DFT results

At the PET-OMat-S (machine-learned potential) level, the point defect As<sub>Se</sub> (next to 3 Ag, 1 Bi and 2 Sb) in orthorhombic Ag<sub>2</sub>BiSbSe<sub>4</sub> (space group Imma) (1-in-16 replacement) shows a substitution energy E<sub>sub</sub> of 0.79 eV.

According to SCAN+rVV10, tetragonal W-Pt-Ag-Au compound W<sub>4</sub>Pt<sub>4</sub>AgAu<sub>3</sub> (space group I4mm) (remark: doubtful: it includes the strain energy of another functional's geometry) has a formation energy referenced to the P4/nmm phases of WPtAg and WPtAu of -12.71 meV per atom.

At the PET-MAD-S 1.6 (machine-learned potential) level, LaSb2 (space group P4/nmm) shows a V/N of 30.6 Å³/atom.

According to DFT (r2SCAN), the (0001) surface of FePt3 (space group P63/mmc) (8.9 Å film) has a surface energy γ of 1.75 J/m^2.